DFT results

| Formula | Space group | System | Theory | Calculated smallest direct gap [eV] | experiment |
|---|---|---|---|---|---|
| wurtzite aluminum antimonide | - | (0001) biaxial strain, ε∥ = +1.5%, ε⊥ = 0 | AM05 | 0.822 | unstrained AlSb (zincblende, F-43m): smallest direct gap 2.3 eV (0 K, at zone centre) |
| ZrPtS₄ | #10 | uniaxial [010] strain of +3% | HSE03 | 1.517 | - |
| CdPbSTe | #160 | - | DFT (LDA) | 1.215 | - |
| cubic silver oxide | - | +1.6% strain along [110], no Poisson relaxation | HSE03 | 0.843 | unstrained Ag2O (Pn-3m): band gap 1.2 eV (approximate value) |
| Sc₂BiO₄Cl | #123 | - | PW91 | 2.462 | - |
| SnSi₃ | #143 | - | DFT (PBE) | 0.409 | - |
| ScSbSeTe2 | - | sheet | DFT (PBE) | 1.170 | - |
| In3BP4 | P-43m | at 1 GPa | HSE06@PBE | 1.736 | - |